DFT results

## HfNbNi2 (P4/mmm), at 9 GPa
DFT-PBE results
density of states at the Fermi level: 1.014 states/eV per atom

## AgCuNiSn (Pmm2, no. 25), [001] axis strained uniaxially by -3%
DFT-PBE results
volume: 15.5 Å³/atom

## NbTi2Si6 (C222, no. 21), ε = +1.5% along [010], all other strain components zero
PET-OMAD-S (machine-learned potential) results
energy relative to the unstrained cell: 2.644 meV/atom
uniaxial stress, positive in tension: 3.960 GPa

## CuNiO2 (P4/mmm, no. 123)
DFT-PBE results
remark: doubtful
density of states within about 0.2 eV of the Fermi level: 0.857 states/eV per atom
mean Fermi velocity: 4.089 10⁵ m/s

## TaNbC2 (P-6m2, no. 187), (0001) in-plane biaxial strain of -0.8%
DFT-PBE results
lattice constant a: 3.682 Å
lattice constant c: 4.437 Å
density: 9.493 g/cm³
mean distance to the nearest neighbour: 2.126 Å
shortest distance from C to its first shell of neighbours: 2.126 Å
longest distance from C to its first shell of neighbours: 2.218 Å

## GaAlP2 (P3m1, no. 156)
GFN1-xTB (tight binding) results
remark: without LO-TO splitting
highest zone-center phonon frequency: 369 cm-1

## TiHf2NbSi4 (Pmmm, no. 47)
RPBE results
density of states within about 0.2 eV of the Fermi level: 0.521 states/eV per atom

## TiCrC2 (P4/mmm, no. 123), cell parameters taken from TiNbC2
DFT-PBEsol results
density of states within about 0.2 eV of the Fermi level: 0.681 states/eV per atom
mean Fermi velocity: 2.406 10⁵ m/s
spin polarisation near the Fermi level: 62.32 %
largest spin moment on one atom: 1.574 μB

## Sb4S3Te3 (C2/m), -1.2% uniaxial strain along [001]
DFT (LDA) results
volume: 27.8 Å³/atom

## HfPtSe2Te2 (Pm)
optB88-vdW results
formation energy: -0.68 eV/atom

## BaHgO2 (R-3m, no. 166)
DFT-PBEsol results
bulk modulus: 52 GPa

## ZrReS3Te (P3m1, no. 156), (0001) in-plane biaxial strain of -1.2%
PBE+D3(BJ) results
lattice constant a: 3.352 Å
lattice constant c: 12.51 Å
density: 6.836 g/cm³
mean distance to the nearest neighbour: 2.524 Å
shortest distance from Te to its first shell of neighbours: 2.948 Å
longest distance from Te to its first shell of neighbours: 2.948 Å